{"compound": "Ni", "space_group": "Fm-3m", "system": "solute Au on the (111) surface, unreconstructed, with the B step (close-packed, with a triangular microfacet), on the vicinal (332) surface with terraces 11.3 Å wide, one Au per 7.3 Å of step, with Au in place of a top-layer Ni atom at the step's foot", "method": "RPBE on rescaled PBEsol geometries", "μ(Au) [μB]": 0.0}